Simulation summary

ordered Hf₀.₇₅Zr₀.₂₅NbN₂ (P-6m2, #187) was studied in DFT (PBE) (remark: doubtful: it includes the strain energy of another functional's geometry), where its mixing enthalpy with respect to P3m1 ZrNbN₂ and P3m1 HfNbN₂ equals 0.362 meV atom⁻¹.